{"formula": "Ag₂Al₅", "sg": "C2/m, monoclinic", "xc": "rVV10", "average volume per atom [Å³/atom]": 17.1}